1. uncovered Ta(110) surface, reaction Si2H6 → SiH3* + SiH3* (dissociative adsorption), 1.23 nm² surface cell: r2SCAN+rVV10 (remark: this method missed its lab check on barriers; no saddle was found) forward barrier from the beginning of the reaction path 0.00 eV
2. a rearranged form of amorphous Ta2O5 with OH, after adsorbing 0.8 HCl per nm², 1.27 nm² cell: r2SCAN+rVV10 (remark: one patch of a glass that a learned potential made; the starting surface has a lower form) number of back bonds broken in the simulation cell 0
3. AlFI$_3$ adsorbed on Al-terminated D023-ZrAl$_3$(110): optB88-vdW//rev-vdW-DF2 (remark: the same calculation in rev-vdW-DF2 missed its lab check; some starts fell apart, so it may be short-lived) formation energy relative to Al(s), HF(g), HI(g) and H$_2$(g) -6.85 eV
4. an O vacancy near the interface of nitrided SiO2 on the polar faces of 4H-SiC, 0.4 Å into the amorphous SiO2 from interface 1, the Si face, (0001), of 4H-SiC against nitrided SiO2, total charge 0, reaction: Si-Si + NH3 → Si-NH2 + H-Si: r2SCAN + harmonic transition-state theory (remark: one path at one site in one model; an end point may not be fully relaxed; may include a change elsewhere in the stack; only H's modes are counted, with one too many at the saddle; no tunnelling; not checked against measurements) hydrogen/deuterium rate ratio of the back reaction at 125 °C 0.9, hydrogen/deuterium rate ratio of the back reaction at 400 °C 1.0
5. amorphous multicomponent oxide with In, Ga and Zn cations in a mole ratio of 2:1:2, O atom (bonded to 2 Ga and 2 Zn; to 1 In, 1 Ga and 2 Zn without the defect; 2.58 Å from the defect) at an O vacancy holding one H (charge +1; as H on metal; the missing O was bonded to 2 Ga and 1 Zn; nearest metals Ga at 1.7 Å, Zn at 2.1 Å, Ga at 2.8 Å, Zn at 2.9 Å and In at 3.4 Å): DFT-r2SCAN (remark: not checked against measurements; a learned potential made the glass; includes a lasting rearrangement of the glass; without the cell's charged background, about 0.2 eV higher per unit of positive charge; with the core hole its sign may differ) initial-state O 1s core-level binding energy shift relative to the O average in the defect-free film 0.80 eV, initial-state ΔBE(O 1s) vs. the same atom without the defect 0.59 eV
6. amorphous In-Ga-Zn oxide (In:Ga:Zn = 3:1:2), O atom (bonded to 1 In and 3 Zn; 2.67 Å from the defect) at an O vacancy (charge +2; the missing O was bonded to 2 In and 1 Zn; nearest metals Zn at 2.2 Å, In at 2.3 Å, In at 2.4 Å, Zn at 2.7 Å and In at 3.0 Å): HSE06 on r2SCAN geometries (remark: such values missed their lab check; a learned potential made the glass; includes a lasting rearrangement of the glass) ¹⁷O quadrupolar coupling constant C_Q 2.51 MHz
7. hydroxylated (1-102) surface of α-Al$_2$O$_3$ at OH coverages of 4.1 nm⁻² (terminal) and 4.1 nm⁻² (bridging), band of the O-H stretch of hydrogen-bonded OH bonded to three Al (the 2nd highest in wavenumber of 3 such; one mode per cell) at the reacting site after the step O-H* + SiMe3(NMe2) → O-SiMe3* + HNMe2, cell area 1.2 nm²: r2SCAN+rVV10 (remark: such values missed their lab check in r2SCAN+rVV10; the product may have lower forms) ω$_{harm}$ 2925 cm^-1, harmonic frequency with H replaced by D 2140 cm^-1
8. HfO$_2$(-111) (monoclinic, fluorinated, F coverage 18.3 nm⁻²), surface Hf atom (bonded to 3 O, 4 F and H; 2.1 Å below the adsorbate-free surface's top heavy atom) beside intact adsorbed SiH2(NHtBu)2, areal coverage of 0.76 per square nanometer: PBEsol ΔSCF on r2SCAN+rVV10 geometries (remark: its lab check passed, but had no case like this; the surface is metastable, as it has a lower form; a bond of the surface opens; less sure, as electrons probably drifted into a level that the hole pulls down; less sure for a transition metal in a compound) ΔBE(Hf 4f7/2) vs. the substrate peak 0.54 eV
9. amorphous Ga-Zn oxide (Ga:Zn = 1:5), Zn atom (bonded to 4 O; 2.29 Å from the defect) at interstitial H (charge +1; as a hydroxyl; nearest metals Zn at 2.3 Å, Zn at 2.3 Å, Zn at 2.4 Å, Zn at 2.6 Å and Zn at 2.9 Å): DFT-r2SCAN (remark: not checked against measurements; a learned potential made the glass; without the cell's charged background, about 0.2 eV higher per unit of positive charge; with the core hole its sign may differ) initial-state Zn 1s core-level binding energy shift relative to the Zn average in the defect-free film -0.01 eV, initial-state ΔBE(Zn 1s) vs. the same atom without the defect 0.32 eV
10. the reaction Ir(EtCp)(chd)* → Ir(cyclo[CH2CHCHCHCHCH])(EtCp)* + H* on Ir(211) precovered with 7.7 CO per nm², 1.82 nm² cell, chd: 1,3-cyclohexadiene: harmonic transition-state theory on optB88-vdW//rev-vdW-DF2 (remark: the same calculation in rev-vdW-DF2 missed its lab check on clean surfaces' barriers; an adsorbate's ring lies on the surface, and has nearly left its metal; may be too fast, as any rise to the separated fragments isn't counted) log10 k$_{fwd}$ (s⁻¹) at 200 °C 7.8, log10 k$_{fwd}$ (s⁻¹) at 300 °C 8.7, log10 k$_{fwd}$ (s⁻¹) at 400 °C 9.3
11. HZO (HfZrO$_4$) [P-1], As at the O position, chemically ordered alloy, 2i lattice site, neighbour shell of 1 Hf, 2 Zr and 1 O with mean radius 2.20 Å: DD-RSH-CAM nearest-neighbour As–O distance, charge state +7 1.74 angstrom, As off-site displacement, q = +7 2.61 angstrom, As off-site displacement, q = +3 1.87 angstrom
12. amorphous multicomponent oxide with In, Ga and Zn cations in a mole ratio of 1:1:2, defects: none: r2SCAN with semicore states (remark: such values missed their lab check, which had only other elements; a learned potential made the glass) ¹¹⁵In NMR quadrupolar coupling C_Q (mean absolute value, averaged over 8 melt-quench models) 227 MHz, mean absolute ¹¹⁵In quadrupolar coupling constant C_Q (minimum of 8 quenched samples) 218 MHz, mean absolute ¹¹⁵In quadrupolar coupling constant C_Q (maximum of 8 quenched samples) 244 MHz, 1σ configurational spread of the mean ¹¹⁵In quadrupole coupling magnitude C_Q among 8 quenched configurations 10 MHz
13. H_i in a-Ga$_2$O$_3$, realization no. 4 of the 180-atom cell: r2SCAN + transition-state theory (remark: a learned potential made the glass; not checked against measurements) proton/deuteron diffusivity ratio (100 °C) 1.6, proton/deuteron diffusivity ratio (200 °C) 1.4, proton/deuteron diffusivity ratio (300 °C) 1.4, proton/deuteron diffusivity ratio (400 °C) 1.4
14. non-crystalline Ni$_{72}$Al$_{18}$N$_{10}$, melt-quenched, spin-polarised run started ferromagnetic: LDA on PBEsol geometries (remark: a learned potential made the glass) mean local moment magnitude 0.00 Bohr magnetons, maximum local moment size 0.00 Bohr magnetons
15. beta-silicon nitride, Tc at the Si position, charge +2, spin 1/2, about Cs symmetry, nucleus: Si with 4 N at 1.71 to 1.78 Å, 3.05 Å from the atom with the most spin: DD-PBE0 on HSE06 geometries net unpaired spin inside the atomic Voronoi polyhedron 0.010 electrons
16. aqueous species MoO$_3$(C$_6$H$_5$O$_3$)(OH)²⁻, octahedral, singlet, ligand bound by 1 carbonyl O and 1 phenolic O; ligand, in any protonation state: maltolate: B3LYP-D4/C-PCM with 12 explicit outer waters mean interatomic distance from Mo to the ligand's phenolic O 2.153 angstrom, mean interatomic distance from Mo to the ligand's carbonyl O 2.311 angstrom, mean Mo=O distance 1.763 angstrom, mean molybdenum–oxygen distance for coordinated OH⁻ 2.118 angstrom, no. of H-bonds donated to outer H₂O 1, number of hydrogen bonds accepted from outer-sphere water molecules 8
17. unmodified palladium (111), ordered monolayer of the amine C4H11N (R-NH2 → RNH2*, R = butyl), Γ = 5.09 molecules nm⁻², 1/cell: rev-vdW-DF2 (remark: this kind of calculation missed its lab check; r2SCAN+rVV10's magnetism here may be an artefact; such changes were mostly too negative) work function change upon coating -3.18 eV
18. the reaction Sc(cyclo[C(CH2)CHCHCHCH])(MeCp)2* → Sc(MeCp)2* + cyclo[C(CH2)CHCHCHCH]* on Sc/Si-terminated ScSi(010) (axes c < a < b): harmonic transition-state theory on rev-vdW-DF2 (remark: this method missed its lab check on barriers; an adsorbate's ring lies on the surface, and has nearly left its metal) log10 k$_{fwd}$ (s⁻¹) at 200 °C 9.4, log10 k$_{fwd}$ (s⁻¹) at 300 °C 10.2, log10 k$_{fwd}$ (s⁻¹) at 400 °C 10.7
19. I-covered Ru(10-10) at a coverage of 4.4 I atoms/nm², starting from the clean surface, reaction I(g) → I(surface), 0.92 nm² surface cell: rev-vdW-DF2//r2SCAN+rVV10 (remark: r2SCAN+rVV10 missed its lab check; r2SCAN+rVV10's magnetism here may be an artefact) average ΔE of reaction over the coverage range from zero to the present coverage -3.59 eV
20. gaseous WO2Cl, name: chlorodioxotungsten: binary-encounter-Bethe (BEB) theory on G0W0 levels//ωB97X-D3(BJ) (remark: not checked against measurements) electron-impact total ionization cross section (TICS) at 12 eV 0.125 Å², electron-impact total ionization cross section (TICS) at 15 eV 1.03 Å², electron-impact total ionization cross section (TICS) at 20 eV 3.48 Å², electron-impact total ionization cross section (TICS) at 30 eV 6.77 Å², electron-impact total ionization cross section (TICS) at 50 eV 9.68 Å², electron-impact total ionization cross section (TICS) at 70 eV 10.5 Å²
21. a single In adatom on bare θ-TaN(0001), ending in Ta: transition-state theory on rev-vdW-DF2 (remark: the same calculation in r2SCAN+rVV10 missed its lab check on barriers; only a scale, as the barrier is under 3 kT) per-path rate constant for hopping in the lowest-barrier direction at 100 °C 1.1e+11 s⁻¹, per-path rate constant for hopping in the lowest-barrier direction at 250 °C 2.3e+11 s⁻¹, per-path rate constant for hopping in the lowest-barrier direction at 400 °C 3.5e+11 s⁻¹
22. a-In-Ga-O (cation ratio In:Ga = 1:5), Ga atom (bonded to 4 O; 3.66 Å from the defect) at interstitial H (charge +1; as a hydroxyl; nearest metals Ga at 2.3 Å, In at 2.4 Å, Ga at 2.5 Å, In at 2.7 Å and Ga at 2.8 Å): DFT-r2SCAN (remark: such values missed their lab check; a learned potential made the glass) ⁷¹Ga quadrupole coupling constant (C_Q) 26.3 MHz, quadrupolar asymmetry parameter η$_Q$ 0.60
23. a-In-Zn-O (cation ratio In:Zn = 1:1), Zn atom (neighbours O at 1.93, 1.97 and 2.20 Å; H at 1.59 Å; nearest metal Zn at 2.78 Å; 1.59 Å from the defect) at an O vacancy with one H 2.2 Å away (charge -1; as H on metal; the missing O was bonded to 2 In and 1 Zn; the metals nearest to the vacant site are In at 1.6 Å, In at 1.8 Å, Zn at 2.3 Å, In at 3.2 Å and In at 3.3 Å): HSE06 ΔSCF on r2SCAN geometries (remark: not checked against measurements; a learned potential made the glass; the structure isn't a minimum in HSE06; it may ionize in a larger cell; metals trap two of the electrons, and in HSE06 such forms are almost never as stable as charge +1; without the cell's charged background, about 0.2 eV higher per unit of positive charge) Zn 2p XPS binding energy shift vs. the mean over Zn atoms in the defect-free film 0.30 eV
24. monoclinic zirconium oxide, Ag at the Zr position, μ$_{tot}$(q = +1) = 0 μB, μ$_{tot}$(q = 0) = 1 μB: HISS (remark: the same atoms are lower as another defect; the spin is unsure; one charge is never the lowest (negative U); such values missed their lab check) vertical emission energy for radiative electron capture at charge state +1 2.62 eV
25. SiC [P63mc], Ni on Si's site at the Si core of the basal 90° Shockley partial, 4H polytype, Burgers vector 1/3⟨1-100⟩, line along ⟨11-20⟩, glide plane (0001), core structure: glide set, with the single-period reconstruction, one defect per 12.3 Å of line: DFT-r2SCAN (remark: this method missed its lab check in Si) defect–dislocation binding energy at E$_F$ = E$_V$ + 0.51 eV, positive for attraction 3.00 eV, defect–dislocation binding energy at E$_F$ = E$_V$ + 2.07 eV, positive for attraction 2.16 eV
26. the aqueous cleavage of the Ge-Ge bond of GeH3-GeH3 (a cluster model of germanium) by water (helped by H3PO4), 3 further explicit waters, etchant at 1 mol/L, direct path with no adduct: r2SCAN-D4/SMD//B3LYP-D4 (remark: this method missed its lab check; the change with temperature is unreliable; ωB97M-V's barriers for Ge and SiGe are far above those from measured etch rates) common logarithm of the transition-state theory (TST) rate per bond per second in 1 molar etchant at 80 °C -13.6, common logarithm of the transition-state theory (TST) rate per bond per second in 1 molar etchant at 160 °C -10.4
27. a-In-Zn-O (cation ratio In:Zn = 1:5), Zn atom (neighbours O at 1.85, 1.97, 2.05 and 2.29 Å; nearest metal Zn at 2.67 Å; 2.03 Å from the defect) at an O vacancy (charge +2; the missing O was bonded to 4 Zn; nearest metals Zn at 1.9 Å, Zn at 2.0 Å, Zn at 2.1 Å, Zn at 2.9 Å and Zn at 3.3 Å): HSE06 ΔSCF on r2SCAN geometries (remark: not checked against measurements; a learned potential made the glass; without the cell's charged background, about 0.2 eV higher per unit of positive charge) Zn 2p XPS binding energy shift vs. the mean over Zn atoms in the defect-free film 0.48 eV
28. an O vacancy near the interface of amorphous HfO2 on amorphous InGaZn4O7, 2.7 Å into the amorphous InGaZn4O7 from interface 1: TASK (remark: one site in one model; shallow levels aren't counted; includes a wider rearrangement of the stack; a lower structure may be missing) q for E$_{VBM}$ ≤ E$_F$ ≤ E$_{CBM}$ in a-InGaZn$_4$O$_7$ 2 e
29. quartz (silicon dioxide) [P3$_2$21], Ir interstitial, charge 0, spin 1/2, about C1 symmetry, nucleus: O with 2 Si at 1.61 Å, 3.35 Å from the atom with the most spin: DFT-HSE06 ¹⁷O A-tensor eigenvalue of smallest magnitude -2.34 MHz, intermediate-magnitude principal value of the ¹⁷O hyperfine tensor -2.39 MHz, largest-magnitude principal value of the ¹⁷O hyperfine tensor -3.83 MHz, core contribution to the ¹⁷O Fermi contact term 0.15 MHz
30. unmodified titanium (0001), ordered monolayer of the phosphonic acid C10H6F17O3P (R-PO(OH)2 → RPO3H* + ½ H2, R = 1H,1H,2H,2H-perfluorodecyl), Γ = 2.69 molecules nm⁻², 1/cell: r2SCAN+rVV10 on rev-vdW-DF2 geometries (remark: not checked against measurements; r2SCAN+rVV10's magnetism here may be an artefact) bare-substrate work function 4.62 eV
31. iridium monosilicide (IrSi) [Pnma], Ga diffusion via vacancies, at a Si lattice site with a paired Si vacancy, cell axes ordered b < a < c: optB86b-vdW on r2SCAN geometries (remark: not checked against measurements) binding energy of the solute–vacancy pair (positive values mean binding) 0.13 eV
32. gas-phase protolysis Cu(acac)2 + H2O2 → Cu(acac)(OOH) + Hacac, Hacac: acetylacetone (enol), acac: acetylacetonate: collision-limit rate theory on ωB97M-V//ωB97X-D3(BJ) (remark: this method missed its lab check on rates; no saddle was found, and the real rate may be far lower) decadic logarithm of an upper limit on the probability that a collision results in reaction at 100 °C in the high-pressure limit -9.1, decadic logarithm of an upper limit on the probability that a collision results in reaction at 200 °C in the high-pressure limit -6.8, decadic logarithm of an upper limit on the probability that a collision results in reaction at 300 °C in the high-pressure limit -5.3, decadic logarithm of an upper limit on the probability that a collision results in reaction at 400 °C in the high-pressure limit -4.2